{"formula": "MoW4Ta", "sg": "P-3m1", "xc": "DFT-r2SCAN", "11 component of the elastic stiffness tensor in Voigt notation [GPa]": 472, "12 component of the elastic stiffness tensor in Voigt notation [GPa]": 196, "13 component of the elastic stiffness tensor in Voigt notation [GPa]": 210, "33 component of the elastic stiffness tensor in Voigt notation [GPa]": 465, "44 component of the elastic stiffness tensor in Voigt notation [GPa]": 151, "14 component of the elastic stiffness tensor in Voigt notation [GPa]": 20.4}
{"formula": "Tl2Hg2UI6", "sg": "C2/m", "xc": "r2SCAN+rVV10", "cell volume per atom [Å³ per atom]": 42.5}
{"formula": "Na4LiV3O8", "sg": "C2/m", "xc": "r2SCAN+U", "electron effective mass [m_0]": 23.00}
{"formula": "PbZr2Y", "sg": "Cmcm", "xc": "DFT-r2SCAN", "number of electrons per f.u. not assigned to any atom": 0.05}